compound, case, functional, remark, "log10 of net reaction events per site per second at 150 °C, disregarding competing reactions", "log10 of net reaction events per site per second at 250 °C, disregarding competing reactions", "log10 of net reaction events per site per second at 350 °C, disregarding competing reactions", "log10 of net reaction events per site per second at 450 °C, disregarding competing reactions"
"SiOCH model surface of methylated a-SiO₂ (2.8 Si-CH₃/nm², 1.4 OH/nm²)", "reaction Mo(C6H6)2 → Mo(C6H6)* + C6H6, 1.45 nm² supercell, gas pressure 10 Pa", transition-state theory on ωB97M-V//r2SCAN+rVV10, "r2SCAN+rVV10 missed its lab check on sticking probabilities; a lower path may exist; a structure isn't fully relaxed; an upper limit; from a constrained structure, not a true saddle; one patch of a glass that a learned potential made; the slab may have a lower form; with estimated vibrations", -20.5, -16.0, -13.0, -10.8